Computed values

When a neutral vacancy on the Ca sublattice in CaO4S [I41/a] (vs. pure elements, 24 atoms/cell) is calculated with HSE06 hybrid DFT (remark: doubtful: it includes the strain energy of another functional's geometry), the E_f is 12.09 eV. When the (100) facet of AgS2Y [P2/m] (film thickness 6.5 Å) is calculated with HISS, the calculated band-gap energy is 3.45 eV. We ran DFT (PBEsol) on Li3Ni4Sc8Zn [I4/mmm] and found that its formation energy from the elements is -0.24 eV per atom. We ran r2SCAN meta-GGA on the (11-20) surface of BaLaTe2 [R-3m] (9.3 Å film) and found that its D(E) averaged from about 0.2 eV below to about 0.2 eV above EF is 0.551 states/eV per atom.